With r²SCAN on HSE06 geometries, we obtain for Co_Hf in m-hafnium oxide (charge +2, spin 3/2, about C1 symmetry, nucleus: Hf with 7 O at 2.02 to 2.30 Å, 3.85 Å from the atom with the most spin) (remark: hardly checked against measurements for such a metal; a lower, rearranged state exists; the ground state is unsure; the isotropic part lacks core polarization) an isotropic hyperfine coupling constant of ¹⁷⁷Hf of -9.23 MHz and a dipolar ¹⁷⁷Hf hyperfine coupling constant T (A∥ = a_iso + 2T) of -0.38 MHz.